Calculated properties

LiLa2O3H (Immm) by HSE06+BSE (remark: doubtful) -> E_b^exc of the direct-exciton ground state 0.409 eV, refractive index at 589 nm including excitonic effects 2.256
SeO2 (Aea2) by HSE06+BSE -> E_b^exc of the direct-exciton ground state 1.461 eV, lowest dipole-allowed exciton energy 2.003 eV
SrCaZr3O8 (Cm) by HSE06+BSE -> E_b^exc of the direct-exciton ground state 0.886 eV, lowest dipole-allowed exciton energy 4.838 eV, refractive index at 589 nm including excitonic effects 2.045
H8As2ClF (F-43m) by HSE06+BSE -> E_b^exc of the direct-exciton ground state 0.852 eV, lowest dipole-allowed exciton energy 5.331 eV, refractive index at 589 nm including excitonic effects 1.953
argyrodite Li6PO5Br by HSE06+BSE -> E_b^exc of the direct-exciton ground state 1.036 eV, lowest dipole-allowed exciton energy 6.007 eV, refractive index at 589 nm including excitonic effects 1.764
Kr (Fm-3m), at 6 GPa by HSE06+BSE -> E_b^exc of the direct-exciton ground state 0.849 eV, lowest dipole-allowed exciton energy 8.324 eV, energy at which optical absorption first reaches 10 per micrometre 8.083 eV, power reflection coefficient at 589 nm 7.133 %, index of refraction n for 589 nm light 1.729, index of refraction n for 193 nm light 2.030 [experiment: Kr (solid, Fm-3m) at ambient pressure: exciton binding energy 1.5 eV (single crystal, n=1 Frenkel exciton), refractive index 1.367 (at 589 nm, 67 K)]
CdPbMg2O4 (Pmm2) by HSE06+BSE -> E_b^exc of the direct-exciton ground state 0.438 eV
Hg3GeO4 (P1) by HSE06+BSE -> E_b^exc of the direct-exciton ground state 0.409 eV, lowest dipole-allowed exciton energy 2.915 eV, energy at which optical absorption first reaches 10 per micrometre 2.761 eV, power reflection coefficient at 589 nm 20.31 %, index of refraction n for 589 nm light 2.640